Calculations on CaMn2Sb2 (space group P-3m1) with r²SCAN+rVV10 yield a constant-volume specific heat (Cv, 298 K) of 0.304 kJ/(kg K).
With r²SCAN+rVV10, we obtain for DyCo(CN)6·4H2O (space group Cmcm, No. 63) a constant-volume specific heat (Cv, 298 K) of 0.856 kJ/(kg K).
Calculations on CsCdAuS2 (space group Cmme, No. 67) with r²SCAN+rVV10 yield a constant-volume specific heat (Cv, 298 K) of 0.233 kJ/(kg K).
Calculations on BaSbF7 (space group P-1, No. 2) with DFT (r2SCAN) yield a constant-volume specific heat (Cv, 298 K) of 0.477 kJ/(kg K).
Calculations on Sr2CdZnO2S2 (space group P3m1, No. 156) with DFT (r2SCAN) yield a constant-volume specific heat (Cv, 298 K) of 0.397 kJ/(kg K).
With DFT (r2SCAN), we obtain for Al5As3S3 (space group Pmm2, No. 25) a constant-volume specific heat (Cv, 298 K) of 0.518 kJ/(kg K).
With DFT (r2SCAN), we obtain for Zn2Sn2AsP3 (space group C2, No. 5) a constant-volume specific heat (Cv, 298 K) of 0.338 kJ/(kg K).
Calculations on LiHoW2O8 (space group P2/c, No. 13) with DFT (r2SCAN) yield a constant-volume specific heat (Cv, 298 K) of 0.332 kJ/(kg K).